Calculated properties

Crystal & Symmetry & Case & Functional & Remark & Result \\
\hline
tricalcium aluminate (0 0 1) surface & P1, #1 & - & r²SCAN & perhaps lowered by a distortion & surface energy 1.3 J/m² \\
Pd4As3Se5 & R3 & - & r²SCAN & - & formation energy -0.4 eV per atom \\
ZnK₂Te₂ & Ibam, #72 & - & r²SCAN+rVV10 & - & formation energy -1.0 eV per atom \\
Pd4Ge & P-1 & - & GGA-PBEsol & - & shear modulus 43 GPa; Young's modulus 120 GPa \\
Fe₂VB₄ (1 1 2) surface & Immm, #71 & - & r²SCAN & - & adsorption energy of whole H2O in r2SCAN -0.70 eV \\
pyrochlore Pb2Ta2O7 & Fd-3m & - & r²SCAN & - & density 9.58 g/cm³; energy above competing phases 71 meV/atom; cohesive energy 6.22 eV/atom \\
NaAlCO₃F₂ & Imma, #74 & - & r²SCAN & - & volume 12 Å³ per atom \\
Ca₃SrO₄ & R-3m, #166 & - & r²SCAN & - & bulk modulus 110 GPa \\
Bi₃AsTe₆ & R3m, #160 & - & r²SCAN+rVV10 & no self-trapped carrier was found & electron self-trapping energy 0.00 eV; self-trapping energy of an electron on a metal or metalloid 0.00 eV \\
CdZr₃O (0 1 0) surface & Cmcm, #63 & slab: large & r²SCAN & - & adsorption energy of H by r2SCAN -1.35 eV \\
Cu2ZnGeTe2S2 & C2 & - & HSE & - & volume 23 Å³ per atom \\
CuTa₂ & P4/nmm, #129 & - & r²SCAN & - & shear modulus 67 GPa; Young's modulus 180 GPa \\